[r2SCAN] amorphous 86.4SiO₂–9.1P₂O₅–4.5B₂O₃ (mol%) (remark: a learned potential made the glass): static dielectric constant = 3.911
[r2SCAN] a-Sb₂₃Ge₉In₅Se₆₃ (remark: a learned potential made the glass): static dielectric constant = 16.611
[r2SCAN] a-Si₀.₈₂Zr₀.₁₈O₀.₄₉₄N₁.₀₀₄ (remark: a learned potential made the glass): static dielectric constant = 10.707
[r2SCAN] amorphous 84.4GeO₂–10.4Ga₂O₃–5.2Ta₂O₅ (mol%) (remark: a learned potential made the glass): static dielectric constant = 7.239